Simulation summary

| Compound | Symmetry | Case | Method | Remark | Result |
|---|---|---|---|---|---|
| Ti3Cu2 intermetallic | I4/mmm, tetragonal | pressurized to 4 GPa | DFT (LDA) | - | mean atomic volume 13.5 A^3/atom |
| Mg2NbPd3 intermetallic | P4/mmm, tetragonal | (100) biaxial strain, ε∥ = +2%, ε⊥ = 0 | DFT-r2SCAN | doubtful | E(ε) − E(0) 11.41 meV per atom |
| rubidium potassium lanthanum bromide RbK2LaBr6 | R3, rhombohedral | - | B1WC | - | mean atomic volume 41.2 A^3/atom |
| RbK3I4Br2Cl2 | P1, triclinic | - | DFT-PBEsol | - | average bond length from K to its 5 closest atoms 3.235 Å |
| Be2Si2PBi3 | C2, monoclinic | - | DFT-PBEsol | - | minimum optical phonon frequency ω_min at the Γ point (imaginary modes negative) 58.41 cm⁻¹ |
| L12 Ni3Sn | Pm-3m | - | DFT-PBEsol | - | compression modulus 189 GPa |
| ordered Ge0.125Si0.875C | P-4m2, tetragonal | lattice fixed to that of SnSi7C8 | DFT-PBEsol | - | computed E_gap 1.25 eV |
| Cd2GeSiN4 | I-4, tetragonal | - | DFT-r2SCAN | - | minimum optical phonon frequency ω_min at the Γ point (imaginary modes negative) 122.6 cm⁻¹; relative permittivity εr (electronic contribution, averaged over directions) 5.683; orientationally averaged refractive index in the long-wavelength limit 2.384; birefringence (ne − no) -0.048 |